First-principles data

Ba1 I6 La1 Na1 (space group P3) by HSE → E_f -1.82 eV atom⁻¹
Al2 As2 In1 N1 (space group Immm) by HSE → E_f -0.10 eV atom⁻¹
MgRuAs (space group P-62m) by GGA-PBEsol → E_f -0.38 eV atom⁻¹
ordered Ba0.5Ca0.5Pd2Zn2 (space group Cmmm) by HSE → E_f -0.60 eV atom⁻¹
Co5 Ge4 Ir2 Ni1 (space group Fmm2) by HSE (remark: doubtful: the cell isn't fully relaxed) → E_f -0.19 eV atom⁻¹
ordered Hf1.5Zr0.5VN3 (space group P-6m2) by LDA (remark: doubtful: it includes the strain energy of another functional's geometry) → E_f -2.01 eV atom⁻¹
Cr1 Nb1 Ru1 Ta1 (space group P4mm) by MACE-MPA-0 (machine-learned potential) → E_f -0.23 eV atom⁻¹
Mg2SnPbPAs3 (space group P1) by r²SCAN+rVV10 → E_f -0.31 eV atom⁻¹
Ga1 S1 Sb1 Se2 (space group R3m) by rVV10 → E_f -0.43 eV atom⁻¹
Ag2GaBSeS3 (space group P1) by HSE → E_f -0.45 eV atom⁻¹
I6 K2 Th1 (space group P-31m) by r²SCAN+D3(BJ) → E_f -1.80 eV atom⁻¹
Fe2NiGa (space group F-43m) by HSE → E_f -0.18 eV atom⁻¹